{"compound": "monoclinic In₂Ga₃As₅", "space_group": "C2", "system": "(100) slab, film 18.5 angstroms in thickness", "method": "PBE", "remark": "doubtful: it includes the strain energy of another functional's geometry", "surface energy [J/m²]": 0.67}
{"compound": "rutile-type silicon dioxide", "system": "(110) slab, film 11.8 angstroms in thickness", "method": "SevenNet-0+D3(BJ) (machine-learned potential)", "surface energy [J/m²]": 1.61, "experiment": "SiO2 (amorphous): mean surface energy 0.259 J/m² (296 K, surface in air, HF solution calorimetry)"}
{"compound": "orthorhombic WMo₃", "space_group": "Cmme", "system": "(110) slab, film 7.8 angstroms in thickness", "method": "PBE", "surface energy [J/m²]": 3.13}
{"compound": "MnP-type nickel monogermanide", "system": "(100) slab, film 8.0 angstroms in thickness", "method": "PET-OMat-S (machine-learned potential)", "surface energy [J/m²]": 1.63}
{"compound": "monoclinic Mg₃ZnO₄", "space_group": "C2/m", "system": "(010) slab, film 7.5 angstroms in thickness", "method": "PBEsol", "surface energy [J/m²]": 2.13}
{"compound": "BN", "space_group": "F-43m", "system": "(110) surface, 6.4 Å film", "method": "PBE", "remark": "doubtful: it includes the strain energy of another functional's geometry", "surface energy [J/m²]": 3.12}
{"compound": "TlNaF2", "space_group": "R-3m", "system": "(11-20) surface, 5.2 Å film", "method": "PET-MAD-S 1.6 (machine-learned potential)", "surface energy [J/m²]": 0.42}
{"compound": "hexagonal FeBC", "space_group": "P6₃mc", "system": "(10-10) slab, film 9.4 angstroms in thickness", "method": "PBEsol", "remark": "doubtful: it includes the strain energy of another functional's geometry", "surface energy [J/m²]": 2.48}
{"compound": "orthorhombic hafnium dioxide", "space_group": "Pca2₁", "system": "(010) slab, film 10.1 angstroms in thickness", "method": "PBE", "surface energy [J/m²]": 1.77}
{"compound": "monoclinic BaSnO₂", "space_group": "P2₁/c", "system": "(010) slab, film 10.9 angstroms in thickness", "method": "PBEsol", "surface energy [J/m²]": 0.28}
{"compound": "tetragonal BaNi₂P₂", "space_group": "I4/mmm", "system": "(100) slab, film 4.0 angstroms in thickness", "method": "MACE-MPA-0 (machine-learned potential)", "surface energy [J/m²]": 0.78}
{"compound": "rhombohedral RhCo", "space_group": "R-3m", "system": "(11-20) slab, film 6.5 angstroms in thickness", "method": "r²SCAN", "remark": "doubtful: it includes the strain energy of another functional's geometry", "surface energy [J/m²]": 2.27}
{"compound": "monoclinic Zr₄PtZn", "space_group": "C2/m", "system": "(100) slab, film 16.3 angstroms in thickness", "method": "LDA", "remark": "doubtful: it includes the strain energy of another functional's geometry", "surface energy [J/m²]": 2.49}
{"compound": "monoclinic In₆P₅As", "space_group": "Cm", "system": "(010) slab, film 6.3 angstroms in thickness", "method": "PBEsol", "surface energy [J/m²]": 0.74}
{"compound": "cubic copper diselenide", "system": "(110) slab, film 4.4 angstroms in thickness", "method": "PBE", "surface energy [J/m²]": 0.25}
{"compound": "V2WGe6", "space_group": "C222", "system": "(001) surface, 6.6 Å film", "method": "PET-OMAD-S (machine-learned potential)", "surface energy [J/m²]": 1.49}